* reaction Co(acac)3* → Co(CH3C(O)CHC(CH2)O)(acac)2* + H* on Si-terminated CoSi2(111) precovered with 2.0 acac per nm², 1.49 nm² cell, acac: acetylacetonate: rev-vdW-DF2 (remark: this method missed its lab check on clean surfaces' barriers; it binds differently on the clean surface) energy of the transition state less that on the clean surface, both relative to the gas 0.37 eV